Computed values

We ran HSE06 (partly with r2SCAN force constants) + T-matrix and Boltzmann transport on interstitial O in β-Si3N4 in P63/m (charge -2, no free-carrier scattering, 1e20 defects/cm³, averaged over directions) (remark: the same calculation in r2SCAN missed its lab check on dopants that give free carriers; the defect's scattering is probably a little low; this method makes the pure crystal's conductivity far too high) and found that its Δ(1/κ) at room temperature is 4.0 m K/kW.